DFT results

| formula | symmetry | system | functional | energy change upon NH3 adsorption on a metal or metalloid ion [eV] |
|---|---|---|---|---|
| Dy2ZnGa2O7 | Pnnm, No. 58 | (010)-oriented surface, on: cation | r²SCAN | -0.78 |